DFT results

low-density amorphous InGaZnO4 (5.24 g/cm³), Ga atom (bonded to 4 O; 3.27 Å from the defect) at an O vacancy holding one H (charge -1; as H on metal; the missing O was bonded to 1 Ga and 2 Zn; nearest metals Zn at 1.3 Å, Zn at 1.6 Å, Ga at 1.7 Å, In at 3.1 Å and Zn at 3.5 Å) / LAK on r2SCAN geometries (remark: such values missed their lab check; a learned potential made the glass; metals trap two of the electrons, and in HSE06 such forms are almost never as stable as charge +1) / quadrupole coupling C_Q of ⁷¹Ga 16.9 MHz